{"formula": "TiSi2O6", "sg": "C2", "xc": "hybrid DFT (HSE06)", "remark": "doubtful: it includes the strain energy of another functional's geometry", "enthalpy of mixing ΔH_mix from the P3221 end members SiO₂ and TiO₂ [meV per atom]": 7.643}